First-principles data

compound  symmetry  system  functional  remark  result  expt.
monoclinic B8AsP3Sb4  C2, No. 5  -  r²SCAN  -  E_f 0.02 eV atom⁻¹  -
rhombohedral La2SnCl2  R-3m, No. 166  -  r²SCAN+D3(BJ)  -  E_f -1.91 eV atom⁻¹  -
orthorhombic FeSn2 (iron distannide)  Fddd, No. 70  -  r²SCAN  doubtful: the average over energy may be far from the value at the Fermi level itself, and can even change the other way  average DOS within approximately ±0.4 eV of the Fermi level 0.478 states/eV per atom  -
tetragonal Au2Sn3Pb  P4_2/mcm, No. 132  -  LAK  doubtful: it includes the strain energy of another functional's geometry  E_f 0.10 eV atom⁻¹  -
monoclinic As2S5 (arsenic pentasulfide)  C2/m, No. 12  -  TM  -  calculated band gap Eg 1.28 eV  As2S5 (amorphous): optical gap = 2.2 eV (optical absorption edge)
monoclinic SbAs3Se6  P2_1/m, No. 11  -  evGW@r²SCAN  -  calculated band gap Eg 0.99 eV  -
cubic In4Sn4Bi3Sb  P-43m, No. 215  -  PET-OMAD-S (machine-learned potential)  -  cell volume per atom 32.0 Å³/atom  -
hexagonal NaBi  P6_3/mmc, No. 194  -  GGA-PBEsol  doubtful  average DOS within approximately ±0.2 eV of the Fermi level 0.460 states/eV per atom  -
monoclinic FeCo2Ge4  C2/m, No. 12  +2.4% biaxial strain in the (001) plane, other dimensions held  MACE-MPA-0 (machine-learned potential)  -  strain energy 9.550 meV per atom; average in-plane normal stress (+ tensile, − compressive) 4.079 GPa  -
Ba2MgZnN  P4/mmm  -  SevenNet-l3i5 (machine-learned potential)  -  elastic modulus C44 16.60 GPa; polycrystalline Poisson's ratio ν (Hill average) 0.243; vL (polycrystal) 3.277 km/s; transverse sound velocity vt of the polycrystalline aggregate 1.911 km/s; Debye temperature from elastic wave velocities 205.8 K  -
monoclinic C8H10N2O3  Cc, No. 9  at 2 GPa  rVV10  -  lowest zone-center optical phonon frequency (negative if imaginary) 62.06 cm^-1  -
MnRu3  Pmmn  -  TM  -  average DOS within approximately ±0.2 eV of the Fermi level 0.925 states/eV per atom  -